Simulation summary

Crystal	Space group	System	Functional	Magnetic moment [μ_B/atom]
AlCo2Y2As	P4mm	lattice parameters set to La2Co2AlAs values	PBE	0.17
Pd2CoMn	Pmmm	+2.4% equibiaxial strain in (100)	PBEsol	1.60
Mn2Sb2O5	P-3m1	at 4.5 GPa	rev-vdW-DF2	1.11
Cr3ZrN4	Cmmm	at 9 GPa	r2SCAN	1.05
spinel CdCr2O4	Fd-3m	-	PBE	0.86
MnSe	F-43m	magnetic ordering: ferromagnetic	r2SCAN	2.50
IrFe2OsTa4	R-3m	-	PBE	0.44
Ni6PtFe	Cmcm	-	r2SCAN	0.99
V3TiO8	P2/m	-0.75% equibiaxial strain in (001)	PBEsol	0.25
Ni3Pt2Fe	P4/mmm	+2% (001) biaxial strain, out-of-plane dimension fixed	PBEsol	0.90
GdYN2	P4/mmm	-	LAK	1.75
Cu2NiCo3	Cm	uniaxial [010] strain of +1%	PBE	0.92